First-principles data

K<sub>2</sub>ScH<sub>5</sub> [P4/mmm]
functional: DFT-LDA
remark: without LO-TO splitting
highest-frequency Γ mode without LO–TO splitting: 1749 cm^-1

HfTiWPd [P4mm]
functional: SevenNet-0 (machine-learned potential)
E<sub>form</sub>: -0.44 eV/atom

SrHg<sub>2</sub>In<sub>2</sub> [I4/mmm]
functional: HSE12s
lowest Γ-point phonon frequency excluding acoustic modes (imaginary reported as negative): 36.55 cm^-1

BaMgIn3 [I-4m2]
functional: DFT (PBEsol)
lowest Γ-point phonon frequency excluding acoustic modes (imaginary reported as negative): 46.57 cm^-1

Pb<sub>3</sub>CdSe<sub>2</sub>Te<sub>2</sub> [R3m]
functional: PBEsol+SOC
remark: doubtful: it includes the strain energy of another functional's geometry
E<sub>form</sub>: -0.22 eV/atom

ordered CdS<sub>0.2</sub>Te<sub>0.4</sub>Se<sub>0.4</sub> [P1]
functional: hybrid DFT (HSE06)
E<sub>form</sub>: -0.69 eV/atom

MoSnSSe<sub>3</sub> [P3m1]
functional: rVV10
atomic volume: 23.1 Å³ per atom

Sr<sub>2</sub>KTl<sub>3</sub>O<sub>4</sub> [Cm]
functional: rVV10
atomic volume: 21.3 Å³ per atom

RbMgH<sub>2</sub>F [P4/mmm]
functional: WC
C13: 24.40 GPa
C33: 104.2 GPa
C44: 40.73 GPa
Poisson's ratio (Voigt–Reuss–Hill average): 0.174
polycrystalline longitudinal sound velocity: 5.331 km s⁻¹
polycrystalline transverse sound velocity: 3.349 km s⁻¹

YScAl<sub>2</sub>N<sub>4</sub> [C2/m]
functional: DFT (PBEsol)
lowest Γ-point phonon frequency excluding acoustic modes (imaginary reported as negative): 188.2 cm^-1
average ε<sub>∞</sub>: 8.145
static refractive index n(0) averaged over directions: 2.854

ZrAu<sub>3</sub> [I4/mmm]
functional: MACE-MPA-0 (machine-learned potential)
atomic volume: 18.7 Å³ per atom

RuIrNiAl3 [P3m1]
functional: PET-OMat-S (machine-learned potential)
remark: without LO-TO splitting
highest-frequency Γ mode without LO–TO splitting: 338 cm^-1

ordered BeTe<sub>0.75</sub>Se<sub>0.25</sub> [Amm2], ε<sub>biax</sub> = +3% in the (010) plane
functional: AM05
energy relative to the unstrained structure: 11.75 meV atom⁻¹
average in-plane stress (σ<sub>xx</sub> + σ<sub>yy</sub>)/2 (tensile > 0): 2.808 GPa

In4AlN2Sb3 [R3m]
functional: DFT (r2SCAN)
density: 5.783 g/cc
nearest-neighbor distance averaged over all atoms: 2.368 angstrom
lattice parameter a: 4.095 angstrom
c: 52.16 angstrom
mean distance d<sub>avg</sub> of the 4 nearest atoms from the Sb site: 2.732 angstrom

In<sub>3</sub>Ga<sub>4</sub>P<sub>6</sub>As [R3m]
functional: DFT (PBEsol)
remark: without LO-TO splitting
highest-frequency Γ mode without LO–TO splitting: 373 cm^-1

MoPtAl<sub>2</sub> [P4/mmm], ε<sub>biax</sub> = -2% in the (001) plane
functional: HSEsol+SOC
lowest Γ-point phonon frequency excluding acoustic modes (imaginary reported as negative): 103.3 cm^-1